{"compound": "amorphous Ga-Zn mixed oxide with a molar Ga-to-Zn ratio of 1:5", "system": "Zn atom (bonded to 4 O; 3.18 Å from the defect) at interstitial H (charge -1; as H on metal; nearest metals Zn at 1.6 Å, Zn at 1.7 Å, Zn at 2.8 Å, Zn at 3.1 Å and Zn at 3.2 Å)", "method": "DFT-r2SCAN", "remark": "such values missed their lab check; a learned potential made the glass; usually not the lowest form at this charge; includes a lasting rearrangement of the glass", "quadrupole coupling C_Q of ⁶⁷Zn [MHz]": -20.0, "field-gradient asymmetry η": 0.52}
{"compound": "amorphous Ga-Zn mixed oxide with a molar Ga-to-Zn ratio of 1:2", "system": "Zn atom (bonded to 3 O; to 4 O without the defect; 1.63 Å from the defect) at an O vacancy with one H 3.9 Å away (charge -1; as H on metal; the missing O was bonded to 4 Zn; the metals nearest to the vacant site are Zn at 1.6 Å, Zn at 1.8 Å, Zn at 1.9 Å, Zn at 2.1 Å and Zn at 2.9 Å)", "method": "DFT-r2SCAN", "remark": "such values missed their lab check; a learned potential made the glass; it may ionize in a larger cell; metals trap two of the electrons, and in HSE06 such forms are almost never as stable as charge +1", "quadrupole coupling C_Q of ⁶⁷Zn [MHz]": -14.1, "field-gradient asymmetry η": 0.74}
{"compound": "amorphous In-Zn mixed oxide with a molar In-to-Zn ratio of 1:5", "system": "Zn atom (bonded to 4 O; 3.69 Å from the defect) (the lower in coupling of 2 such) at an O vacancy holding one H (charge -1; as H on metal; the missing O was bonded to 2 In and 2 Zn; nearest metals Zn at 1.8 Å, Zn at 2.0 Å, In at 2.3 Å, In at 2.7 Å and Zn at 3.4 Å)", "method": "DFT-r2SCAN", "remark": "such values missed their lab check; a learned potential made the glass; it may ionize in a larger cell; metals trap two of the electrons, and in HSE06 such forms are almost never as stable as charge +1", "quadrupole coupling C_Q of ⁶⁷Zn [MHz]": 15.3, "field-gradient asymmetry η": 0.31}
{"compound": "amorphous oxide with a metal composition of In:Ga:Zn = 1:3:6", "system": "Zn atom (bonded to 4 O; 3.70 Å from the defect) at interstitial H (charge +1; as a hydroxyl; nearest metals Ga at 2.5 Å, Zn at 2.6 Å, In at 3.0 Å, Zn at 3.0 Å and Zn at 3.1 Å)", "method": "LAK on r2SCAN geometries", "remark": "such values missed their lab check; a learned potential made the glass", "quadrupole coupling C_Q of ⁶⁷Zn [MHz]": 16.9}
{"compound": "amorphous Ga-Zn oxide (Ga:Zn = 1:1)", "system": "Zn atom (bonded to 4 O at 1.90 to 2.04 Å) (the lower in coupling of 2 such), defect-free, quenched sample 8", "method": "HSE06 on r2SCAN geometries", "remark": "such values missed their lab check; a learned potential made the glass", "quadrupole coupling C_Q of ⁶⁷Zn [MHz]": -22.8}
{"compound": "amorphous oxide with a metal composition of In:Ga:Zn = 5:1:6", "system": "Zn atom (bonded to 4 O; 3.82 Å from the defect) at interstitial H (charge -1; as H on metal; nearest metals Zn at 1.7 Å, In at 1.9 Å, Zn at 2.2 Å, Zn at 3.3 Å and In at 3.5 Å)", "method": "HSE06 on r2SCAN geometries", "remark": "such values missed their lab check; a learned potential made the glass; usually not the lowest form at this charge", "quadrupole coupling C_Q of ⁶⁷Zn [MHz]": 21.7}
{"compound": "amorphous In-Zn mixed oxide with a molar In-to-Zn ratio of 1:1", "system": "Zn atom (bonded to 5 O; 2.54 Å from the defect) at interstitial H (charge +1; as a hydroxyl; nearest metals Zn at 2.5 Å, Zn at 2.5 Å, Zn at 2.5 Å, In at 2.7 Å and In at 2.8 Å)", "method": "DFT-r2SCAN", "remark": "such values missed their lab check; a learned potential made the glass; includes a lasting rearrangement of the glass", "quadrupole coupling C_Q of ⁶⁷Zn [MHz]": -21.9, "field-gradient asymmetry η": 0.38}
{"compound": "amorphous oxide with a metal composition of In:Ga:Zn = 2:1:3", "system": "Zn atom (bonded to 4 O; 2.95 Å from the defect) at an O vacancy holding two H (charge +2; as one H on metal and a hydroxyl; the missing O was bonded to 3 In and 1 Zn; nearest metals In at 2.1 Å, In at 2.1 Å, Zn at 2.5 Å, In at 2.6 Å and Zn at 3.2 Å)", "method": "DFT-r2SCAN", "remark": "such values missed their lab check; a learned potential made the glass", "quadrupole coupling C_Q of ⁶⁷Zn [MHz]": 39.0, "field-gradient asymmetry η": 0.54}
{"compound": "InGaZnO4 in the amorphous phase", "system": "Zn atom (bonded to 4 O; 3.90 Å from the defect) (the higher in coupling of 2 such) at an O vacancy holding one H (charge -1; as H on metal; the missing O was bonded to 2 In, 1 Ga and 1 Zn; nearest metals In at 1.8 Å, Zn at 1.9 Å, Ga at 2.3 Å, In at 2.6 Å and Zn at 3.0 Å)", "method": "LAK on r2SCAN geometries", "remark": "such values missed their lab check; a learned potential made the glass; it may ionize in a larger cell; metals trap two of the electrons, and in HSE06 such forms are almost never as stable as charge +1", "quadrupole coupling C_Q of ⁶⁷Zn [MHz]": 23.5}
{"compound": "amorphous In-Zn oxide (In:Zn = 1:2)", "system": "Zn atom (bonded to 5 O at 1.95 to 2.46 Å), defect-free, quenched sample 4", "method": "DFT-r2SCAN", "remark": "such values missed their lab check; a learned potential made the glass", "quadrupole coupling C_Q of ⁶⁷Zn [MHz]": -17.0, "field-gradient asymmetry η": 0.75}
{"compound": "amorphous oxide with a metal composition of In:Ga:Zn = 1:1:4", "system": "Zn atom (bonded to 4 O; 3.77 Å from the defect) at an O vacancy with one H 3.6 Å away (charge -1; as H on metal; the missing O was bonded to 2 In and 2 Zn; the metals nearest to the vacant site are In at 1.8 Å, In at 2.1 Å, Zn at 2.3 Å, Zn at 2.4 Å and In at 3.5 Å)", "method": "LAK on r2SCAN geometries", "remark": "such values missed their lab check; a learned potential made the glass; it may ionize in a larger cell; metals trap two of the electrons, and in HSE06 such forms are almost never as stable as charge +1", "quadrupole coupling C_Q of ⁶⁷Zn [MHz]": -26.6}
{"compound": "amorphous In-Zn mixed oxide with a molar In-to-Zn ratio of 1:3", "system": "Zn atom (bonded to 4 O; 3.15 Å from the defect) at two interstitial H from a split H2 (charge 0; as one H on metal and a hydroxyl; the metals nearest to either H are Zn at 1.6 Å, Zn at 1.7 Å, Zn at 2.5 Å, Zn at 2.5 Å and In at 2.7 Å)", "method": "DFT-r2SCAN", "remark": "such values missed their lab check; a learned potential made the glass; includes a lasting rearrangement of the glass", "quadrupole coupling C_Q of ⁶⁷Zn [MHz]": -12.4, "field-gradient asymmetry η": 0.53}
{"compound": "amorphous Ga-Zn oxide (Ga:Zn = 2:1)", "system": "Zn atom (bonded to 4 O; 3.56 Å from the defect) at an O vacancy (charge 0; the missing O was bonded to 2 Ga and 1 Zn; nearest metals Ga at 1.2 Å, Ga at 1.5 Å, Zn at 2.7 Å, Ga at 3.5 Å and Zn at 3.6 Å)", "method": "DFT-r2SCAN", "remark": "such values missed their lab check; a learned potential made the glass; includes a lasting rearrangement of the glass; the sign means little, as η is near 1", "quadrupole coupling C_Q of ⁶⁷Zn [MHz]": 10.3, "field-gradient asymmetry η": 0.93}
{"compound": "amorphous In-Zn mixed oxide with a molar In-to-Zn ratio of 2:1", "system": "Zn atom (bonded to 4 O; to 5 O without the defect; 3.34 Å from the defect) at interstitial H (charge -1; as H on metal; nearest metals Zn at 1.7 Å, In at 2.1 Å, In at 3.0 Å, Zn at 3.3 Å and In at 3.9 Å)", "method": "HSE06 on r2SCAN geometries", "remark": "such values missed their lab check; a learned potential made the glass; usually not the lowest form at this charge", "quadrupole coupling C_Q of ⁶⁷Zn [MHz]": 27.7}